Calculated properties

crystal, space group, case, method, remark, result
BaCu2Te2, "P-3m1, no. 164", -, SevenNet-l3i5 (machine-learned potential), doubtful: the cell is unstable against strain in DFT, elastic stiffness c11 79.99 GPa; elastic stiffness c12 32.25 GPa; elastic stiffness c13 28.51 GPa; elastic stiffness c33 71.14 GPa; elastic stiffness c44 -12.91 GPa
Ag2InGaSe2Te2, "C2, no. 5", "ε_biax = +3% in the (001) plane, all other strains zero", r2SCAN+rVV10, -, strain energy per atom 16.85 meV/atom; average of the two in-plane principal stresses (tension taken as positive) 2.916 GPa
Cu2CdSiS4, Pc, -, HSE06, -, mean Cd-site bond distance (CN = 4) 2.531 Å
Cd2Mg2S3Se, "Pmm2, no. 25", -, evGW0@r2SCAN, -, computed lowest direct bandgap 3.300 eV
SiGe, R-3m, +1.5% biaxial strain in the (0001) plane, r²SCAN, -, strain perpendicular to the (0001) plane -0.519 %
Ga3InN3As, P3m1, -, HSE06, doubtful: the cell is unstable against strain in DFT, elastic stiffness c11 217.0 GPa; elastic stiffness c12 102.0 GPa; elastic stiffness c13 11.62 GPa; elastic stiffness c33 56.87 GPa; elastic stiffness c44 -28.72 GPa
HfAg2, P4/nmm, at 2.5 GPa, rev-vdW-DF2, doubtful, D(E) averaged from about 0.2 eV below to about 0.2 eV above EF 0.363 states/eV per atom
lead sesquioxide, "P21/c, no. 14", pressurized to 8 GPa, r²SCAN, without LO-TO splitting, highest phonon wavenumber at q = 0 (without LO–TO splitting) 615 1/cm